Cd3 Hg1 Se5 Zn1 (Cm); r2SCAN; lattice constant a 7.402 Å; lattice constant b 21.37 Å; lattice constant c 7.406 Å; density 5.999 g/cm³; mean distance to the nearest neighbour 2.567 Å; β of the conventional cell 109.4 °